{"formula": "Hf2Ni2Ga", "case": "(101) film, thickness: approx. 12 Å, indexing: ordered cell, substitution: Pt for outermost Ni", "xc": "HSEsol", "work function Φ [eV]": 3.70}
{"formula": "tetragonal ditungsten boride (101)", "sg": "#140", "case": "film thickness 3.6 Å", "xc": "DFT (r2SCAN)", "work function Φ [eV]": 3.96}
{"formula": "hexagonal Hf4GeC2P (11-20)", "sg": "#187", "case": "film thickness 8.3 Å", "xc": "hybrid DFT (HSE06)", "work function Φ [eV]": 3.53}
{"formula": "TaNiAl2", "case": "(110) film, thickness: approx. 8 Å, indexing: ordered cell, substitution: Ga for outermost Al", "xc": "DFT-PBEsol", "work function Φ [eV]": 4.41}
{"formula": "Au2Cu2Sn3Bi", "sg": "P3m1", "case": "(11-20) surface, 10.7 Å film", "xc": "r2SCAN+SOC", "work function Φ [eV]": 4.38}
{"formula": "tetragonal Ca2Mg3La (110)", "sg": "#123", "case": "film thickness 11.0 Å", "xc": "HSE12s", "work function Φ [eV]": 3.02}
{"formula": "tetragonal Mg5Sc3 (100)", "sg": "#139", "case": "film thickness 12.6 Å", "xc": "DFT-PBEsol", "work function Φ [eV]": 3.77}
{"formula": "monoclinic TaMo2Se6", "sg": "#8", "case": "sheet, 2L", "xc": "r2SCAN+D3(BJ)", "work function Φ [eV]": 5.53}
{"formula": "orthorhombic Ag3SF2 (010)", "sg": "#71", "case": "film thickness 4.9 Å", "xc": "MS-B86bl", "remark": "doubtful", "work function Φ [eV]": 5.00}
{"formula": "orthorhombic Sr2Ir2CuSi3 (010)", "sg": "#38", "case": "film thickness 10.5 Å", "xc": "DFT (r2SCAN)", "work function Φ [eV]": 3.60}
{"formula": "Bi4Sb2SeTe8", "case": "neutral Se on the Sb site (Se_Sb) in a sheet, 30-atom supercell", "xc": "hybrid DFT (HSE06)", "remark": "doubtful", "work function Φ [eV]": 5.15}
{"formula": "ordered Zr0.25Ti0.75Te2", "case": "I on the Te site (I_Te) (next to 3 Ti) in a sheet, on 1 of 24 sublattice sites", "xc": "mBEEF", "remark": "doubtful", "work function Φ [eV]": 5.03}
{"formula": "cubic MoMn2Ga (110)", "sg": "#225", "case": "film thickness 4.1 Å", "xc": "DFT (r2SCAN)", "remark": "doubtful", "work function Φ [eV]": 4.32}
{"formula": "cubic Mn3Pt (111)", "sg": "#221", "case": "film thickness 4.1 Å", "xc": "mBEEF", "remark": "doubtful", "work function Φ [eV]": 4.85}
{"formula": "monoclinic Ir3Se2Te4 (110)", "sg": "#12", "case": "film thickness 7.7 Å", "xc": "DFT-PBEsol", "work function Φ [eV]": 5.02}
{"formula": "Sc2W2C3", "sg": "C2/m", "case": "(001) surface, 10.3 Å film", "xc": "DFT-PBEsol", "work function Φ [eV]": 4.37}
{"formula": "VMo", "case": "(001) film, ~12 Å thick ({100} of the parent cubic lattice)", "xc": "DFT (LDA)", "work function Φ [eV]": 4.33}
{"formula": "Th2Pd2In", "sg": "P4/mbm", "case": "(100) surface, 3.9 Å film", "xc": "hybrid DFT (HSE06)", "work function Φ [eV]": 3.19}
{"formula": "monoclinic Mg8Rh2Au (001)", "sg": "#12", "case": "film thickness 18.5 Å", "xc": "BEEF-vdW", "work function Φ [eV]": 3.78}
{"formula": "orthorhombic Ga5Ge (010)", "sg": "#65", "case": "film thickness 11.9 Å", "xc": "DFT-PBEsol", "work function Φ [eV]": 4.29}
{"formula": "Nb3Au", "sg": "P4/mmm", "case": "(110) surface, 4.8 Å film", "xc": "DFT-PBEsol", "work function Φ [eV]": 4.43}
{"formula": "tetragonal Zn2In3 (101)", "sg": "#127", "case": "film thickness 12.6 Å", "xc": "hybrid DFT (HSE06)", "work function Φ [eV]": 4.00}
{"formula": "monoclinic ordered Zr0.5Ti0.5SeTe", "sg": "#6", "case": "sheet, 1-layer slab", "xc": "DFT (LDA)", "work function Φ [eV]": 5.28}
{"formula": "monoclinic Ca2AgCu2 (010)", "sg": "#15", "case": "film thickness 11.1 Å", "xc": "DFT-PBEsol", "work function Φ [eV]": 3.16}